1. InAl5Sb2As4 (Pm): DFT (PBEsol) formation energy -0.26 eV per atom
2. PbSbO2I (Cmcm): AM05 formation energy -1.12 eV per atom
3. delta-Pd2Al3: DFT-LDA (remark: doubtful: it includes the strain energy of another functional's geometry) formation energy -0.82 eV per atom
4. ZnCdSn2Sb4 (I-4): HSE06 hybrid DFT formation energy -0.10 eV per atom
5. Mg2Rh (Cmcm): r2SCAN meta-GGA formation energy -0.40 eV per atom
6. W2S3Te (C2/m): r2SCAN+D3(BJ) formation energy -0.73 eV per atom
7. SrAu2Ga (P63/mmc): PET-OMAD-S (machine-learned potential) formation energy -0.56 eV per atom
8. PbSn4S5 (I4): r2SCAN+SOC (remark: doubtful: it includes the strain energy of another functional's geometry) formation energy -0.44 eV per atom